Compound  System  Functional  Remark  Result
bond-breaking step SiHOCH(CH$_{3}$)$_{2}$* → CH$_{3}$CH(CH$_{3}$)O* + SiH* on C54-TiSi$_{2}$(131) (a < b < c) terminated in Si/Ti  -  r²SCAN+rVV10//rev-vdW-DF2  not checked against measurements  reaction energy at infinite separation of the adsorbed species -0.30 eV
otherwise bare GaSb(110)  reaction AsH2* → AsH* + H* (decomposition of an adsorbed fragment; the group's H moves to a surface Sb atom that is three or more bonds from its site, and its As atom bonds to a surface Ga atom that is two bonds from its site) at two bonded surface atoms (Ga-AsH2 and Sb-H), surface cell area 1.58 nm²  RPBE//r²SCAN+rVV10  not checked against measurements; the surface rearranged as it relaxed  reaction energy ΔE 1.31 eV; E$_{rxn}$ to the product, at the best site located 0.40 eV
amorphous InGaZnO4  reaction Zn-O + NH3 → Zn-NH2 + H-O of one molecule with one Zn-O bond, at one 1.97 Å bond picked for a low transition state, with the attacked Zn bonded to 5 O, and the leaving O to 2 Zn, 1 Ga and 1 In at angles of 91°, 104° and 148° to the bond  PBE0-D3(BJ) on r²SCAN+rVV10 geometries  the same calculation in r2SCAN+rVV10 missed its lab check on reaction energies; a learned potential made the glass; other bonds change too; the search is unsure in glasses with a metal; the attacked bond doesn't fully break; includes a lasting rearrangement of the glass  product-state energy with the free molecule plus empty glass as the zero of energy (negative = more stable) -0.27 eV
hydroxylated β-Ga$_{2}$O$_{3}$(010) with 5.8 terminal and 5.8 bridging OH/nm²  reaction O-H* + ZrCl4 → O-ZrCl3* + HCl (first ligand exchange), surface cell area 1.37 nm²  RPBE//r²SCAN+rVV10  not checked against measurements  energy of reaction from isolated reactants to isolated products, at the best site identified -0.54 eV
amorphous TeO2  reaction Te-O + NH3 → Te-NH2 + H-O of one molecule with one Te-O bond, at one 1.99 Å bond picked as typical, with the attacked Te bonded to 4 O, and the leaving O to 2 Te at an angle of 123° to the bond  r²SCAN+rVV10  this method missed its lab check on reaction energies; a learned potential made the glass; other bonds change too; the attacked bond doesn't fully break  product-state energy with the free molecule plus empty glass as the zero of energy (negative = more stable) 0.70 eV
the reaction SiH3Cl* → SiH3* + Cl* on Ni/Si-terminated NiSi(111) precovered with 6.9 Cl per nm²  1.16 nm² cell  optB88-vdW//rev-vdW-DF2  not checked against measurements; the layer rearranges into a higher form than its reference, and a lower one may exist  reaction energy at infinite separation of the adsorbed species 0.05 eV
reaction Al(CH3CH(CH2)CH3)2(Me-amd)* → Al(CH3CH(CH2)CH3)2* + Me-amd* on Al/Cu-terminated θ-CuAl2(101)  Me-amd: N,N'-dimethylacetamidinate  optB88-vdW//rev-vdW-DF2  this method puts whole depositions too far uphill  reaction energy at infinite separation of the adsorbed species 0.08 eV
amorphous SiO_x (x = 1.5) in a supercell of composition Si$_{44}$O$_{66}$  reaction Si-Si + H2 → Si-H + H-Si of one molecule with one Si-Si bond, single site chosen for a low-energy TS: bond length 2.36 Å, Si under attack bound to 2 O and 2 Si, departing Si bound to 2 O and 2 Si with angles of 97°, 115° and 117° to that bond  rev-vdW-DF2 on r²SCAN+rVV10 geometries  the same calculation in r2SCAN+rVV10 missed its lab check on reaction energies; the glass is a bond-switching model  product-state energy with the free molecule plus empty glass as the zero of energy (negative = more stable) 0.61 eV
CHCOH(ads) → CCOH(ads) + H(ads) on the Ir(100) surface  -  r²SCAN+rVV10//rev-vdW-DF2  not checked against measurements  reaction energy at infinite separation of the adsorbed species 0.32 eV
H-Ge(111) surface with each top Ge atom singly terminated  etch step (*Ge)3GeH + H(g) → (*Ge)2GeH2 + *Ge• (H• breaking the Ge-Ge back bond), 1.25 nm² supercell  rev-vdW-DF2//r²SCAN+rVV10  not checked against measurements  product energy minus the sum of the isolated reactant energies -0.98 eV
a-SiC:H with 42 at.% H (modeled as Si$_{40}$C$_{44}$H$_{60}$)  reaction Si-CH3 + CH3OH → Si-OCH3 + CH4 of one molecule with one Si-CH3 bond, for one 1.85 Å bond chosen for a low-energy transition state, attacked Si bonded to 4 C, leaving C bonded to 3 H and 1 Si at 105°, 111° and 116° to that bond  r²SCAN+rVV10  this method missed its lab check on reaction energies; the glass is a bond-switching model  reaction energy E$_{rxn}$ (w.r.t. the isolated molecule and bare glass, by-product outgassed, negative if downhill) -1.30 eV
GeSe$_{2}$ glass  reaction Ge-Se + HCl → Ge-Cl + H-Se of one molecule with one Ge-Se bond, search over bonds of this kind, lowest result  rev-vdW-DF2 on r²SCAN+rVV10 geometries  the same calculation in r2SCAN+rVV10 missed its lab check on reaction energies; a learned potential made the glass  product-state energy with the free molecule plus empty glass as the zero of energy (negative = more stable) -0.36 eV
hydroxylated m-HfO$_{2}$($\bar{1}$11) with 2.3 terminal and 2.3 bridging OH per nm²  reaction O-TaCl4* + H2O → O-TaCl3(OH)* + HCl (co-reactant's ligand exchange; following O-H* + TaCl5 → O-TaCl4* + HCl; the grafted Ta is bonded to two O of the surface), 1.31 nm² surface cell  RPBE//r²SCAN+rVV10  not checked against measurements; the reference surface relaxed to a lower form; the surface rearranged as it relaxed  energy of the separated products relative to the separated reactants 0.03 eV; energy of reaction ΔE$_{r}$ at the most favourable site studied (reactants and products both separated) -0.37 eV
otherwise bare InN(11$\bar{2}$0)  reaction Cl* + H* → HCl(g) (recombinative desorption) at two bonded surface atoms (In-Cl and N-H), surface cell area 1.40 nm²  rev-vdW-DF2//r²SCAN+rVV10  not checked against measurements  ΔE$_{rxn}$ (separated products) 2.41 eV
clean GaAs(110)  reaction Si2Cl6 → SiCl3* + SiCl3* (dissociative adsorption; SiCl3 = trichlorosilyl), surface cell area 1.35 nm²  RPBE//r²SCAN+rVV10  not checked against measurements  reaction energy with the separated reactants as the zero of energy, to the product 0.41 eV
reaction AlI* → Al* + I* on Al-terminated Al3Ta(110) precovered with 17.2 Al per nm²  1.4 nm² surface supercell  r²SCAN+rVV10//rev-vdW-DF2  this method puts whole depositions too far uphill  reaction energy at infinite separation of the adsorbed species 0.21 eV
reaction HfBr$_{4}$* + SiCl$_{3}$* → HfBr$_{3}$* + SiBrCl$_{3}$* on Si-terminated HfSi(210) (axes b < c < a)  -  rev-vdW-DF2  this method puts whole depositions too far uphill  reaction energy at infinite separation of the adsorbed species 2.21 eV
reaction HCl* + O* → OH* + Cl* on Si-terminated ZrSi2(021) (axes c < a < b)  -  optB88-vdW//rev-vdW-DF2  not checked against measurements  reaction energy at infinite separation of the adsorbed species -1.30 eV
clean AlN(10$\bar{1}$0)  reaction ZnEt2 → ZnEt* + Et* (dissociative adsorption), surface cell area 0.93 nm²  rev-vdW-DF2//r²SCAN+rVV10  not checked against measurements  reaction energy with the separated reactants as the zero of energy, to the product -2.47 eV
O*-assisted transformation of Rh(acac)3* into Rh(CH$_{3}$C(O)CHC(CH$_{2}$)O)(acac)2* and OH* on Rh(100)  acac: acetylacetonate  rev-vdW-DF2  this method puts whole depositions too far uphill  reaction energy at infinite separation of the adsorbed species -1.97 eV
Langmuir–Hinshelwood step SiCl* + H* → HCl* + Si* on Co/Si-terminated CoSi$_{2}$(110)  -  r²SCAN+rVV10//rev-vdW-DF2  not checked against measurements  reaction energy at infinite separation of the adsorbed species 1.78 eV
the reaction Sc(cyclo[CCHCHCHCH])Cp2* → ScCp2* + cyclo[CCHCHCHCH]* on Sc/Si-terminated ScSi(010) (axes c < a < b)  -  optB88-vdW//rev-vdW-DF2  this method puts whole depositions too far uphill; an adsorbate's ring lies on the surface, and has nearly left its metal  reaction energy at infinite separation of the adsorbed species 0.16 eV
the reaction CH3OH* → CH3* + OH* on Mo(110) precovered with 5.3 Cl per nm²  1.12 nm² cell  rev-vdW-DF2  not checked against measurements; the layer rearranges into a higher form than its reference, and a lower one may exist  reaction energy at infinite separation of the adsorbed species -1.21 eV
Si$_{28}$B$_{6}$P$_{4}$O$_{75}$ model of BPSG with three B and two P for every 14 Si  reaction P-O + H2S → P-SH + H-O of one molecule with one P-O bond, at a representative 1.56 Å P–O bond, attacked P coordinated by 4 O, leaving O by 1 P and 1 Si, P–O–Si angle 134°  PBE0-D3(BJ) on r²SCAN+rVV10 geometries  the same calculation in r2SCAN+rVV10 missed its lab check on reaction energies; the glass is a bond-switching model  product-state energy with the free molecule plus empty glass as the zero of energy (negative = more stable) 0.69 eV